Compound; Symmetry; Theory; Shear modulus [GPa]; Young's modulus [GPa]
TcCu8Tl23Br48; P-1; r2SCAN+U+rVV10; 8; 23
CuY6Cs5Se6S6; P321; r2SCAN+rVV10; 20; 50